First-principles data

formula & case & functional & remark & result \\
\hline
an isolated pair of neutral Ba and W atoms & lowest electronic state found, head-on collision, by centre-of-mass energy & scalar-relativistic Hartree-Fock & not checked against measurements & apsis of the collision at 300 eV 1.022 Å; apsis of the collision at 1000 eV 0.761 Å; apsis of the collision at 3000 eV 0.560 Å \\
pair of neutral Cr and Pb atoms in vacuum & lowest electronic state found, head-on collision, by centre-of-mass energy & scalar-relativistic PBE0 & not checked against measurements; lacks spin-orbit coupling, which matters here & apsis of the collision at 1 eV 2.113 Å; apsis of the collision at 3 eV 1.949 Å; apsis of the collision at 10 eV 1.711 Å; apsis of the collision at 30 eV 1.460 Å; apsis of the collision at 100 eV 1.162 Å \\
an isolated pair of neutral Cl and Cr atoms & lowest electronic state found, head-on collision, by centre-of-mass energy & scalar-relativistic MP2 & not checked against measurements & apsis of the collision at 1000 eV 0.4708 Å; apsis of the collision at 3000 eV 0.3114 Å \\
pair of neutral H and Rh atoms in vacuum & lowest electronic state found, head-on collision, by centre-of-mass energy & scalar-relativistic r2SCAN & not checked against measurements & apsis of the collision at 1 eV 1.074 Å; apsis of the collision at 3 eV 1.009 Å; apsis of the collision at 10 eV 0.874 Å; apsis of the collision at 30 eV 0.704 Å; apsis of the collision at 100 eV 0.509 Å; apsis of the collision at 300 eV 0.3435 Å \\
pair of neutral Zr and Sn atoms in vacuum & lowest electronic state found, head-on collision, by centre-of-mass energy & scalar-relativistic CCSD(T) & not checked against measurements & apsis of the collision at 1 eV 2.088 Å; apsis of the collision at 30 eV 1.521 Å; apsis of the collision at 100 eV 1.214 Å; apsis of the collision at 300 eV 0.944 Å; apsis of the collision at 1000 eV 0.699 Å \\
pair of neutral Ne and Cs atoms in vacuum & lowest electronic state found, head-on collision, by centre-of-mass energy & scalar-relativistic CCSD(T) & not checked against measurements & apsis of the collision at 1 eV 2.296 Å; apsis of the collision at 3 eV 1.989 Å; apsis of the collision at 10 eV 1.637 Å; apsis of the collision at 30 eV 1.300 Å; apsis of the collision at 100 eV 0.990 Å; apsis of the collision at 300 eV 0.756 Å \\
pair of neutral Os and Bi atoms in vacuum & lowest electronic state found, head-on collision, by centre-of-mass energy & scalar-relativistic PBE0 & not checked against measurements; lacks spin-orbit coupling, which matters here & apsis of the collision at 1 eV 2.022 Å; apsis of the collision at 3 eV 1.942 Å; apsis of the collision at 10 eV 1.788 Å; apsis of the collision at 30 eV 1.583 Å; apsis of the collision at 100 eV 1.306 Å \\
an isolated pair of neutral O and Ge atoms & lowest electronic state found, head-on collision, by centre-of-mass energy & scalar-relativistic Hartree-Fock & not checked against measurements & apsis of the collision at 1 eV 1.309 Å; apsis of the collision at 3 eV 1.265 Å; apsis of the collision at 10 eV 1.165 Å; apsis of the collision at 30 eV 1.022 Å; apsis of the collision at 100 eV 0.813 Å; apsis of the collision at 300 eV 0.592 Å \\
pair of neutral Li and B atoms in vacuum & lowest electronic state found, head-on collision, by centre-of-mass energy & scalar-relativistic MP2 & not checked against measurements & apsis of the collision at 1 eV 1.421 Å; apsis of the collision at 3 eV 1.249 Å; apsis of the collision at 10 eV 0.941 Å; apsis of the collision at 30 eV 0.638 Å; apsis of the collision at 100 eV 0.4123 Å; apsis of the collision at 300 eV 0.253 Å \\
an isolated pair of neutral Sc and Xe atoms & lowest electronic state found, head-on collision, by centre-of-mass energy & scalar-relativistic LDA & not checked against measurements & apsis of the collision at 1000 eV 0.611 Å; apsis of the collision at 3000 eV 0.4239 Å \\
pair of neutral Mg and Ga atoms in vacuum & lowest electronic state found, head-on collision, by centre-of-mass energy & scalar-relativistic Hartree-Fock & not checked against measurements & apsis of the collision at 1000 eV 0.4513 Å; apsis of the collision at 3000 eV 0.2983 Å \\
pair of neutral Ti and Fe atoms in vacuum & lowest electronic state found, head-on collision, by centre-of-mass energy & scalar-relativistic MP2 & not checked against measurements; far from CCSD(T), as second order isn't enough & apsis of the collision at 10 eV 1.153 Å; apsis of the collision at 30 eV 1.049 Å \\
pair of neutral Sr and Ru atoms in vacuum & lowest electronic state found, head-on collision, by centre-of-mass energy & scalar-relativistic LDA & not checked against measurements & apsis of the collision at 1 eV 1.720 Å; apsis of the collision at 3 eV 1.658 Å; apsis of the collision at 10 eV 1.528 Å; apsis of the collision at 30 eV 1.353 Å; apsis of the collision at 100 eV 1.120 Å; apsis of the collision at 300 eV 0.902 Å \\
pair of neutral Te and Os atoms in vacuum & lowest electronic state found, head-on collision, by centre-of-mass energy & scalar-relativistic PBE0 & not checked against measurements; lacks spin-orbit coupling, which matters here & apsis of the collision at 1 eV 1.941 Å; apsis of the collision at 3 eV 1.873 Å; apsis of the collision at 10 eV 1.724 Å; apsis of the collision at 30 eV 1.524 Å; apsis of the collision at 100 eV 1.262 Å \\
an isolated pair of neutral Ba and Ta atoms & lowest electronic state found, head-on collision, by centre-of-mass energy & scalar-relativistic PBE0 & not checked against measurements; lacks spin-orbit coupling, which matters here & apsis of the collision at 1 eV 2.151 Å; apsis of the collision at 3 eV 2.016 Å; apsis of the collision at 10 eV 1.804 Å; apsis of the collision at 30 eV 1.562 Å; apsis of the collision at 100 eV 1.272 Å \\
an isolated pair of neutral F and Hg atoms & lowest electronic state found, head-on collision, by centre-of-mass energy & scalar-relativistic Hartree-Fock & not checked against measurements & apsis of the collision at 1000 eV 0.516 Å; apsis of the collision at 3000 eV 0.3503 Å \\
pair of neutral Ne and Ba atoms in vacuum & lowest electronic state found, head-on collision, by centre-of-mass energy & scalar-relativistic Hartree-Fock & not checked against measurements; the basis may hold a barely bound electron too tightly & apsis of the collision at 3000 eV 0.3405 Å \\
pair of neutral Kr and Zr atoms in vacuum & lowest electronic state found, head-on collision, by centre-of-mass energy & scalar-relativistic PBE0 & not checked against measurements & apsis of the collision at 1000 eV 0.633 Å; apsis of the collision at 3000 eV 0.4542 Å \\
an isolated pair of neutral B and Pb atoms & lowest electronic state found, head-on collision, by centre-of-mass energy & scalar-relativistic LDA & not checked against measurements & apsis of the collision at 300 eV 0.651 Å; apsis of the collision at 1000 eV 0.4377 Å; apsis of the collision at 3000 eV 0.2856 Å \\
pair of neutral Kr and Tl atoms in vacuum & lowest electronic state found, head-on collision, by centre-of-mass energy & scalar-relativistic LDA & not checked against measurements; lacks spin-orbit coupling, which matters here & apsis of the collision at 1 eV 2.432 Å; apsis of the collision at 3 eV 2.169 Å; apsis of the collision at 10 eV 1.843 Å; apsis of the collision at 30 eV 1.541 Å; apsis of the collision at 100 eV 1.224 Å \\
an isolated pair of neutral Fe and Pt atoms & lowest electronic state found, head-on collision, by centre-of-mass energy & scalar-relativistic ωB97M-V & not checked against measurements; lacks spin-orbit coupling, which matters here & apsis of the collision at 1 eV 1.761 Å; apsis of the collision at 3 eV 1.685 Å; apsis of the collision at 10 eV 1.529 Å; apsis of the collision at 30 eV 1.323 Å; apsis of the collision at 100 eV 1.076 Å \\
pair of neutral K and Pb atoms in vacuum & lowest electronic state found, head-on collision, by centre-of-mass energy & scalar-relativistic PBE0 & not checked against measurements & apsis of the collision at 300 eV 0.890 Å; apsis of the collision at 1000 eV 0.641 Å; apsis of the collision at 3000 eV 0.4486 Å \\
an isolated pair of neutral Cr and Zr atoms & lowest electronic state found, head-on collision, by centre-of-mass energy & scalar-relativistic PBE0 & not checked against measurements & apsis of the collision at 1 eV 1.676 Å; apsis of the collision at 3 eV 1.574 Å; apsis of the collision at 10 eV 1.413 Å; apsis of the collision at 30 eV 1.227 Å; apsis of the collision at 100 eV 1.001 Å; apsis of the collision at 300 eV 0.799 Å \\
an isolated pair of neutral Os and Pb atoms & lowest electronic state found, head-on collision, by centre-of-mass energy & scalar-relativistic CCSD(T) & not checked against measurements & apsis of the collision at 300 eV 1.045 Å \\
pair of neutral S and Pt atoms in vacuum & lowest electronic state found, head-on collision, by centre-of-mass energy & scalar-relativistic ωB97M-V & not checked against measurements & apsis of the collision at 300 eV 0.829 Å; apsis of the collision at 1000 eV 0.593 Å; apsis of the collision at 3000 eV 0.418 Å \\
pair of neutral I and Pt atoms in vacuum & lowest electronic state found, head-on collision, by centre-of-mass energy & scalar-relativistic ωB97M-V & not checked against measurements; lacks spin-orbit coupling, which matters here & apsis of the collision at 1 eV 1.950 Å; apsis of the collision at 3 eV 1.877 Å; apsis of the collision at 10 eV 1.726 Å; apsis of the collision at 30 eV 1.527 Å; apsis of the collision at 100 eV 1.270 Å \\
an isolated pair of neutral Mn and Zn atoms & lowest electronic state found, head-on collision, by centre-of-mass energy & scalar-relativistic Hartree-Fock & not checked against measurements & apsis of the collision at 1000 eV 0.528 Å; apsis of the collision at 3000 eV 0.3743 Å \\
pair of neutral Ge and Pd atoms in vacuum & lowest electronic state found, head-on collision, by centre-of-mass energy & scalar-relativistic PBE0 & not checked against measurements & apsis of the collision at 1 eV 1.750 Å; apsis of the collision at 3 eV 1.678 Å; apsis of the collision at 10 eV 1.532 Å; apsis of the collision at 30 eV 1.342 Å; apsis of the collision at 100 eV 1.102 Å; apsis of the collision at 300 eV 0.868 Å \\
an isolated pair of neutral Ca and Sc atoms & lowest electronic state found, head-on collision, by centre-of-mass energy & scalar-relativistic r2SCAN & not checked against measurements & apsis of the collision at 1000 eV 0.4804 Å; apsis of the collision at 3000 eV 0.3165 Å \\
pair of neutral Xe and W atoms in vacuum & lowest electronic state found, head-on collision, by centre-of-mass energy & scalar-relativistic Hartree-Fock & not checked against measurements & apsis of the collision at 300 eV 1.024 Å; apsis of the collision at 1000 eV 0.758 Å; apsis of the collision at 3000 eV 0.557 Å \\
pair of neutral Sr and La atoms in vacuum & lowest electronic state found, head-on collision, by centre-of-mass energy & scalar-relativistic Hartree-Fock & not checked against measurements & apsis of the collision at 1000 eV 0.705 Å; apsis of the collision at 3000 eV 0.501 Å \\
an isolated pair of neutral Rh and Xe atoms & lowest electronic state found, head-on collision, by centre-of-mass energy & scalar-relativistic r2SCAN & not checked against measurements & apsis of the collision at 1000 eV 0.720 Å; apsis of the collision at 3000 eV 0.520 Å \\